DFT results

AgAlSnTe3S (space group P1) | MACE-MPA-0+D3(BJ) (machine-learned potential) | atomic volume: 30.0 Å³ per atom